Crystal  Symmetry  Case  Functional  Remark  Result  measured
LuAl3  P63/mmc  (0001) surface, 9.2 Å film  r²SCAN  -  WF 4.04 eV  -
ZrO2  P42/nmc  (100) surface, 5.4 Å film  HSE06@PBE  -  E_vac − E_CBM 1.62 eV  ZrO2 (phase not stated): electron affinity = 2.07 eV
ZrTiN2  R-3m  neutral Ti vacancy, 28-atom cell, from the pure elements  SevenNet-0 (machine-learned potential)  -  defect formation enthalpy ΔHf 3.44 eV  -
tetragonal CuSnO2  P4mm  atomically thin sheet, 3 layers  PBE+D3(BJ)  -  average nearest-neighbour interatomic distance 2.028 Å; separation of the outermost nuclei along the surface normal 9.985 Å; mean interlayer d-spacing 4.226 Å  -
cubic Pt3CaO4  Pm-3n  neutral missing O atom (V_O), 32-atom cell  GGA-PBE  -  density of states within about 0.4 eV of the Fermi energy 0.303 states/eV per atom  -
(10-10)-oriented AlN surface  -  10.8 Å film  PBE+D3(BJ)  -  ionisation energy 5.58 eV  AlN (P63mc): ionisation energy = 9.5 eV (air-exposed epitaxial film, unchanged after sputter and anneal, synchrotron ARUPS)
(111)-oriented CaF2-type CoSi2 surface  -  9.3 Å film  LDA (VWN)  doubtful: it includes the strain energy of another functional's geometry  surface energy γ 1.88 J/m2  -
(001)-oriented rutile GeO2 surface  -  8.7 Å film  GGA-PBEsol  -  surface energy γ 2.21 J/m2  -
Y2ScGaN4  R3m  -  GGA-PBE  -  directionally averaged hole effective mass (harmonic mean) 0.609 m_0  -
triclinic AlGa5As4Sb2  P1  substitutional Pb impurity at the Ga site (Pb_Ga) (site 3 of 5), 1 in 10  r²SCAN  -  cell parameter a 4.181 Å; cell parameter along the b axis 7.241 Å; c 11.02 Å; mean dopant-site bond length (CN = 4) 2.762 Å; volumetric strain based on volume per atom 3.899 %  -
GaBP2  No. 160  Zn substituting for B, +1.6% (0001) biaxial strain ({111} of the parent cubic lattice), 25% Zn-doped  r²SCAN  -  theoretical widest band gap in the vicinity of the Fermi level 0.575 eV; theoretical occupied-unoccupied gap 0.000 eV  -
(110)-oriented orthorhombic PdCdO2 surface  Pmna  3.5 Å film  GGA-PBEsol  -  theoretical bandgap 0.63 eV  -
(11-20)-oriented CuPt-ordered Ga0.5Al0.5As surface  -  10.1 Å film  HSE  -  theoretical minimum vertical band gap 1.860 eV  -
trigonal ScGe2SbSe5  P3m1  -  r²SCAN  -  directionally averaged hole effective mass (harmonic mean) 0.458 m_0  -
W2GeSi3  P2/m  Sb substituting for Ge, 1 in 4  LAK  doubtful: it includes the strain energy of another functional's geometry  substitution energy E_sub 1.96 eV  -
SrAlGeH  P3m1  (11-20) surface, 8.5 Å film  PET-OMAD-S (machine-learned potential)  -  surface energy γ 0.95 J/m2  -
(100)-oriented tetragonal TaSiAs surface  P4/nmm  3.5 Å film  GGA-PBEsol  -  density of states within about 0.2 eV of the Fermi energy 0.524 states/eV per atom  -
K2Bi2SnS6  P-31m  -  MACE-MPA-0 (machine-learned potential)  -  bulk modulus K 26 GPa  -
monoclinic WNbTe4  Cm  atomically thin sheet, 1 layer  GGA-PBE  -  density of states within about 0.2 eV of the Fermi energy 0.645 states/eV per atom  -
(100)-oriented orthorhombic FeMgF4 surface  Cmmm  10.0 Å film  HSEsol  -  theoretical bandgap 2.25 eV  -
(110)-oriented chalcopyrite GaP0.5As0.5 surface  -  5.9 Å film  PET-OMat-S (machine-learned potential)  -  surface energy γ 0.67 J/m2  -
cubic In2Sc6CN  Fm-3m  -  r²SCAN  -  bulk modulus K 109 GPa  -
orthorhombic Ni2PdCo3Fe6  Cmmm  neutral missing Co atom (V_Co) (next to 8 Fe, 3 Ni and 1 Pd), 24-atom cell  GGA-PBEsol  -  average outward displacement of the defect's nearest neighbors -0.021 Å; largest host-atom relaxation distance 0.069 Å  -
(110)-oriented B1 BaS surface  -  17.8 Å film  GGA-PBE  -  E_vac − E_CBM 1.89 eV  BaS (cubic, Fm-3m): electron affinity = 0.84 eV (800 K)